First-principles data

[r2SCAN meta-GGA] Ti5Si3 (space group P63/mcm): density = 4.38 g/cm³, energy above the lowest-energy combination of other phases = -38 meV atom⁻¹, atomization energy per atom = 5.47 eV per atom, density of states at the Fermi level = 0.49 per eV per atom [observed: density 4.31 g/cm³ (hexagonal)]
[r²SCAN, harmonic] Al12TiMg16 (space group I-43m), element: Ti: lowest zone-centre optical mode frequency calculated with r2SCAN (negative if imaginary) = 93 cm-1, r2SCAN maximum zone-center phonon frequency without the nonanalytic correction = 353 cm-1, softest cell-doubling zone-boundary phonon in r2SCAN (imaginary frequencies given as negative) = 47 cm-1, softest unstable phonon frequency calculated with the r2SCAN functional (negative, or 0 if there is none) = 0 cm-1, maximum phonon frequency (r2SCAN) = 353 cm-1, r2SCAN phonon frequency averaged over all modes = 204 cm-1
[HSE06 without dispersion (on r²SCAN+rVV10's structures)] Al2Mg2Se5 (space group P-3m1), scheme: MBD-FI, parts: layers: E_exf (HSE06, no dispersion) = -1.3 meV/Å²
[r2SCAN meta-GGA] AlCo4Fe (space group C2/m): bulk modulus B = 179 GPa
[r2SCAN meta-GGA] NiScB2 (210) surface (space group Pnma), no spin: WF = 3.72 eV
[r2SCAN meta-GGA] ZnMg2O3 (space group Cmc21): atomic volume = 11.8 Å³ per atom
[r2SCAN meta-GGA] Rh6Mg5Ge (101) surface (space group Immm): WF = 3.99 eV
[r²SCAN+rVV10] Bi3AsTe3 (space group R3m): magnetization M = 0.00 Bohr magnetons per atom
[r²SCAN+U] TiGaF6 (space group P-1): ΔH_f = -3.30 eV per atom
[r2SCAN meta-GGA] Mg5ZrPd6 (space group Immm), (001) surface: WF = 4.06 eV
[r2SCAN meta-GGA] Ba8Sr23NiO32 (space group Pmmm): shear modulus of elasticity = 49 GPa, modulus of elasticity in tension = 124 GPa
[r2SCAN meta-GGA] Sn3InY2 (001) surface (space group Amm2): surface energy = 0.76 J/m²